Simulation summary

r2SCAN ΔSCF run on amorphous In-Zn oxide (In:Zn = 1:1), O atom (neighbours Zn at 1.94 Å (which has 4 O), In at 2.08 Å (6 O), In at 2.17 Å (6 O), In at 2.18 Å (5 O); 2.93 Å from the defect) at an O vacancy holding two H (charge 0; as two H on metals; the missing O was bonded to 4 In; nearest metals In at 2.1 Å, In at 2.1 Å, In at 2.3 Å, In at 2.5 Å and In at 3.5 Å) (remark: not checked against measurements; a learned potential made the glass; includes a lasting rearrangement of the glass) finished: O 1s core-level binding energy shift relative to the O average in the defect-free film = 0.42 eV
PBEsol ΔSCF on r2SCAN+rVV10 geometries run on amorphous SiO2 with 4.1 Si-CH3 groups/nm², O atom (in CH2O2; bonded to C, and to Si of the surface) of reacted HCOOH (turned into C2H5O2 (with CH3 from the slab, on Si)), areal coverage of 0.69 per square nanometer (remark: not checked against measurements; one small patch, and a learned potential made the glass; other products may be lower) finished: O 1s core-electron binding energy shift (ΔCEBE) relative to O bound to C in an isolated HCOOH molecule = -1.53 eV
PBEsol ΔSCF on r2SCAN+rVV10 geometries run on bare Ir(111) surface, O atom (bonded to C, and to Ir of the surface; accepting an H bond from O) of intact adsorbed hexafluoroacetylacetone (enol), areal coverage of 0.98 per square nanometer (remark: not checked against measurements) finished: core-level O 1s binding-energy shift (relative to O bonded to C in gaseous Hhfac, after adding the adsorbate-free surface's work function) = -2.67 eV
r2SCAN ΔSCF run on monoclinic hafnium oxide [#14], interstitial oxygen (O_i), charge +2, atom: O with 2 O at 1.47 to 1.51 Å and 2 Hf at 2.27 to 2.60 Å, part of the defect (remark: such values missed their lab check; less sure, as charge may have moved towards the hole) finished: O 1s XPS chemical shift vs. the mean of all oxygen sites in the defect-free crystal = 5.47 eV, final-state relaxation contribution to the O 1s BE shift from the perfect-lattice O site average = -0.68 eV
r2SCAN ΔSCF run on amorphous Ga2O3, O atom (neighbours Ga at 1.88 Å (which has 5 O), Ga at 1.89 Å (5 O), Ga at 1.91 Å (5 O)), defect-free, quenched sample 4 (remark: not checked against measurements; a learned potential made the glass) finished: O 1s core-level binding energy shift relative to the O average in the defect-free film = 0.06 eV
LAK ΔSCF on r2SCAN geometries run on amorphous oxide with a metal composition of In:Ga:Zn = 2:2:1, O atom (neighbours Ga at 1.97 Å (which has 5 O), In at 2.17 Å (5 O), In at 2.32 Å (5 O), In at 2.33 Å (5 O)), defect-free, melt-quenched sample 6 (remark: not checked against measurements; a learned potential made the glass) finished: O 1s core-level binding energy shift relative to the O average in the defect-free film = -0.03 eV
PBEsol ΔSCF on r2SCAN geometries run on hexagonal La2O3 [P-3m1], C on O's site, charge -2, on the O site with 6 La at 2.73 Å, atom: O with 4 La at 2.33 to 2.39 Å, 3.2 Å from the defect (remark: such values missed their lab check) finished: O 1s core-level shift relative to the same site in the perfect crystal = -0.32 eV, O 1s XPS chemical shift vs. the mean of all oxygen sites in the defect-free crystal = -0.19 eV
LAK ΔSCF on r2SCAN geometries run on amorphous InGaZnO4 (cooled at 3 K/ps), O atom (of those within 4 Å) whose 1s level changes most at an O vacancy holding two H (charge 0) (remark: not checked against measurements; a learned potential made the glass; some sites include a lasting rearrangement of the glass) finished: O 1s BE shift vs. the defect-free film's O mean (average of 7 sites) = -0.23 eV, ΔBE(O 1s) relative to the O mean in the defect-free film (min of 7 sites) = -0.68 eV, highest O 1s core-level shift among 7 sites, relative to the mean O 1s binding energy of the defect-free film = 0.22 eV, O 1s ΔBE spread (1σ over 7 sites) = 0.34 eV
PBEsol ΔSCF on HSE06 geometries run on all-amorphous HfO2-on-InGaZnO4 stack, O atom (bonded to 3 Ga at 1.88 to 2.00 Å; 2.9 Å from the defect's centre; 4.8 Å into the amorphous InGaZnO4 from the interface) at an O vacancy (charge 0; 6.5 Å into the amorphous InGaZnO4 from the interface) in a stack (remark: atoms' shifts narrowly missed their lab check; one small model of the interface) finished: O 1s CLS vs. the same atom with the defect absent = -0.35 eV, initial-state part of the defect-induced O 1s BE shift (same atom, with vs. without the defect) = -0.09 eV, core-hole screening contribution to the O 1s shift with respect to the same atom in the absence of the defect = -0.26 eV
r2SCAN ΔSCF on HSE06 geometries run on interface model of monoclinic HfO2(001) on a-SiO2, O atom (bonded to 1 H at 0.96 Å and 3 Hf at 2.18 to 2.28 Å; bonded to the added H; 4.5 Å into the monoclinic HfO2 from the interface) at interstitial H (charge +1; 4.8 Å into the monoclinic HfO2 from the interface) in a stack (remark: atoms' shifts narrowly missed their lab check; one small model of the interface) finished: O 1s CLS vs. the same atom with the defect absent = 2.51 eV
PBEsol ΔSCF on HSE06 geometries run on orthorhombic Hf0.5Zr0.5O2(100)/amorphous SiO2 stack, O atom (bonded to 2 Zr at 2.02 to 2.23 Å and 1 Hf at 2.11 Å; 3.0 Å from the defect's centre; 1.8 Å into the orthorhombic Hf0.5Zr0.5O2 from the interface) at an O vacancy (charge 0; 0.3 Å into the orthorhombic Hf0.5Zr0.5O2 from the interface) in a stack (remark: atoms' shifts narrowly missed their lab check; one small model of the interface; the alloy is an ordered stand-in) finished: core-level O 1s binding-energy shift (relative to the mean line inside the orthorhombic Hf0.5Zr0.5O2 without the defect) = -0.08 eV, initial-state part of the O 1s shift (relative to the mean line inside the orthorhombic Hf0.5Zr0.5O2 without the defect) = -0.07 eV, final-state (screening) component of the O 1s binding-energy shift with respect to the mean peak position inside the orthorhombic Hf0.5Zr0.5O2 without the defect = -0.01 eV
r2SCAN ΔSCF run on amorphous InGaO_x (In/Ga = 3/1), hydroxyl's O at interstitial H (charge +1) (remark: a learned potential made the glass; without the cell's charged background, about 0.2 eV higher per unit of positive charge; some sites aren't minima in HSE06; some sites include a lasting rearrangement of the glass) finished: O 1s BE shift vs. the defect-free film's O mean (average of 16 sites) = 1.58 eV, ΔBE(O 1s) relative to the O mean in the defect-free film (min of 16 sites) = 1.02 eV, highest O 1s core-level shift among 16 sites, relative to the mean O 1s binding energy of the defect-free film = 2.20 eV, average O 1s binding energy of the 4 sites bonded to 2 In and 1 Ga minus the average for O in the defect-free film = 1.62 eV, mean O 1s core-level binding-energy shift over the 9 sites bonded to 3 In (relative to the O mean in the defect-free film) = 1.51 eV
r2SCAN ΔSCF run on amorphous In-Ga-Zn oxide (In:Ga:Zn = 3:1:1), O atom (of a hydroxyl; neighbours Zn at 1.99 Å (which has 4 O), In at 2.13 Å (5 O), Zn at 2.41 Å (5 O); H at 1.000 Å; 1.0 Å from the defect) at interstitial H (charge +1; as a hydroxyl; nearest metals Zn at 2.4 Å, Zn at 2.4 Å, In at 2.6 Å, Zn at 2.8 Å and Zn at 2.9 Å) (remark: a learned potential made the glass; without the cell's charged background, about 0.2 eV higher per unit of positive charge) finished: O 1s core-level binding energy shift relative to the O average in the defect-free film = 1.35 eV
PBEsol ΔSCF on HSE06 geometries run on atomistic model 3 of SiO2 on the (001) surface of silicon, O atom (bonded to 2 Si at 1.62 to 1.64 Å with an angle of 132°; 3.9 Å from the defect's centre; 1.7 Å into the Si from the interface) at a regular Si-Si bond with added H (charge -1; 0.5 Å into the Si from the interface) in a stack (remark: atoms' shifts narrowly missed their lab check; one small model of the interface; the passivant doesn't stay bonded at the defect; the named bond stays whole, and another breaks) finished: O 1s CLS vs. the same atom with the defect absent = -0.24 eV, initial-state part of the defect-induced O 1s BE shift (same atom, with vs. without the defect) = -0.24 eV, core-hole screening contribution to the O 1s shift with respect to the same atom in the absence of the defect = 0.00 eV
LAK ΔSCF on r2SCAN geometries run on amorphous Al2O3 between TiN(001) electrodes with 5.2 more O per nm², O atom (bonded to 3 Al at 1.77 to 1.90 Å; 2.4 Å from the defect's centre; 4.1 Å into the amorphous Al2O3 from the electrode's outer plane) at an O vacancy (3.8 Å into the amorphous Al2O3 from the electrode's outer plane) in a stack (remark: atoms' shifts narrowly missed their lab check; one small model of the interface; the stack has a lower, rebuilt form) finished: O 1s CLS vs. the same atom with the defect absent = 0.71 eV
LAK ΔSCF on r2SCAN geometries run on amorphous InGaO_x (In/Ga = 1/1), O atom (neighbours Ga at 1.88 Å (which has 4 O), Ga at 2.05 Å (5 O), In at 2.27 Å (6 O), In at 2.44 Å (6 O); 3.56 Å from the defect) at interstitial H (charge -1; as H on metal; nearest metals In at 1.9 Å, In at 2.0 Å, Ga at 2.6 Å, In at 2.9 Å and Ga at 3.4 Å) (remark: not checked against measurements; a learned potential made the glass; usually not the lowest form at this charge; includes a lasting rearrangement of the glass; without the cell's charged background, about 0.2 eV higher per unit of positive charge) finished: O 1s core-level binding energy shift relative to the O average in the defect-free film = 0.18 eV
HSE06 ΔSCF run on all-amorphous HfO2-on-Al2O3 stack, O atom (bonded to 2 Hf at 1.93 to 1.94 Å with an angle of 154°; 5.7 Å from the defect's centre; 4.7 Å into the amorphous HfO2 from the interface) at an O vacancy (charge -1; spin moment 1 μB; 1.7 Å into the amorphous HfO2 from the interface) in a stack (remark: atoms' shifts narrowly missed their lab check; one small model of the interface; the mean of any spin-split line; includes a wider rearrangement of the stack) finished: O 1s binding energy shift relative to the average inside the defect-free amorphous HfO2 = -0.42 eV
PBEsol ΔSCF on r2SCAN+rVV10 geometries run on OH/H-terminated Si(100)-(2×1) (one of each per dimer, all OH on the same side of the dimer row), O atom (in OH; bonded to H, and to Si of the surface; accepting an H bond from O) of reacted H2O2 (split into 2 × OH (on Si)), areal coverage of 0.85 per square nanometer (remark: not checked against measurements; other products may be lower) finished: O 1s core-level shift (CLS) referenced to the O with H and O as bonded neighbors in isolated gas-phase H2O2 = -3.73 eV
HSE06 ΔSCF on r2SCAN geometries run on monoclinic zirconia [#14], barium substitutional on zirconium (Ba_Zr), charge -2, atom: O with 2 Zr at 1.94 to 2.07 Å and 1 Ba at 2.42 Å, 2.4 Å from the defect (remark: such values missed their lab check; HSE06 may give another structure) finished: O 1s core-level shift relative to the same site in the perfect crystal = -0.94 eV, O 1s XPS chemical shift vs. the mean of all oxygen sites in the defect-free crystal = -1.19 eV
LAK ΔSCF on r2SCAN geometries run on amorphous In-Ga-Zn oxide (In:Ga:Zn = 10:1:1), O atom (neighbours In at 2.11 Å (which has 4 O), In at 2.19 Å (6 O), In at 2.20 Å (5 O); 3.16 Å from the defect) at an O vacancy holding one H (charge -1; as H on metal; the missing O was bonded to 3 In; nearest metals In at 2.1 Å, In at 2.2 Å, In at 2.4 Å, Ga at 2.9 Å and In at 3.5 Å) (remark: not checked against measurements; a learned potential made the glass; it may ionize in a larger cell; metals trap two of the electrons, and in HSE06 such forms are almost never as stable as charge +1; includes a lasting rearrangement of the glass; without the cell's charged background, about 0.2 eV higher per unit of positive charge) finished: O 1s core-level binding energy shift relative to the O average in the defect-free film = -0.51 eV
LAK ΔSCF on r2SCAN geometries run on a-In2O3, O atom (neighbours In at 2.06 Å (which has 5 O), In at 2.07 Å (6 O), In at 2.12 Å (6 O)), defect-free, melt-quenched sample 4 (remark: not checked against measurements; a learned potential made the glass) finished: O 1s core-level binding energy shift relative to the O average in the defect-free film = -0.46 eV
LAK ΔSCF on r2SCAN geometries run on monoclinic HfO2(010) sandwiched between TiN(001) electrodes with an excess of 3.7 O atoms/nm², O atom (bonded to 1 Mg at 1.96 Å and 2 Hf at 1.96 to 2.06 Å; bonded to the added Mg; 4.2 Å into the monoclinic HfO2(010) from the electrode's outer plane) at Mg on Hf's site (3.2 Å into the monoclinic HfO2(010) from the electrode's outer plane) in a stack (remark: atoms' shifts narrowly missed their lab check; one small model of the interface; the shift's zero is unsure by a few tenths of an eV) finished: O 1s XPS chemical shift relative to the average binding energy 3–5.5 Å from the metal electrode in defect-free monoclinic HfO2(010) = -0.79 eV
PBEsol ΔSCF on r2SCAN+rVV10 geometries run on β-Si3N4(0001) with 6.0 NH2 and 6.0 NH per nm², O atom (bonded to N of the surface; accepting 2 H bonds from N) of adsorbed atomic O, coverage 0.67 per nm² (remark: not checked against measurements; at best metastable, as a reacted form is lower) finished: ΔEB(O 1s) relative to O bound to 2 H in H2O(g) = -5.28 eV
r2SCAN ΔSCF on r2SCAN+rVV10 geometries run on a-Al2O3 with OH coverage of 7.2 nm⁻², O atom (bonded to C, and to Al of the surface) of intact adsorbed acetic acid, areal coverage of 0.90 per square nanometer (remark: not checked against measurements; one small patch, and a learned potential made the glass; the surface is metastable, as it has a lower form) finished: O 1s core-electron binding energy shift (ΔCEBE) relative to O bound to C in an isolated AcOH molecule = -0.04 eV, initial-state O 1s chemical shift referenced to C-bonded O in the free AcOH molecule = 1.06 eV, final-state term of ΔBE(O 1s) vs. gas-phase AcOH (reference O bonded to C) = -1.10 eV